Formula, Symmetry, Case, Theory, Remark, Result
zinc-blende ZnSe, F-43m, Ge on Se's site, DD-RSH-CAM, -, transition level (2+/0) above Ev 1.06 eV; transition level (2+/0) below Ec 2.02 eV; acceptor level (0/-) above Ev 1.82 eV; acceptor level (0/-) below Ec 1.26 eV; double acceptor level (-/2-) above Ev 2.45 eV; double acceptor level (-/2-) below Ec 0.63 eV
bare Cu(111) surface, -, "Hf atom (bonded to 4 Cl, and to 4 Cu of the surface) of intact adsorbed HfCl4, coverage 1.14 per nm²", r2SCAN+rVV10, -, smallest bonded Hf–Cl distance 2.33 angstrom; maximum Hf–Cl bond length 2.48 angstrom; shortest Hf(adsorbate)–Cu(surface) bond length 2.50 angstrom; d_max(Hf–Cu_surf) 3.22 angstrom; perpendicular height above the outermost heavy atom of the adsorbate-free substrate 2.3 angstrom
reaction Ir(cyclo[CCH2CH2CHCHCH2CH2CH])(MeCp)* → Ir(MeCp)* + cyclo[CCH2CH2CHCHCH2CH2CH]* on Ir(111), -, -, optB88-vdW//rev-vdW-DF2, "the same calculation in rev-vdW-DF2 missed its lab check; only an estimate, as no saddle converged", activation energy from the adsorbed reactant 1.72 eV
reaction Ru(EtCp)2(g) + 1/2 Si2H6(g) → RuSi(s) + 2 cyclo[C(CHCH3)CHCHCHCH](g) + 5/2 H2(g), -, -, CCSD(T) with measured sublimation enthalpies and rev-vdW-DF2's formation energy of the solid, -, enthalpy change of the reaction at 298 K 1.21 eV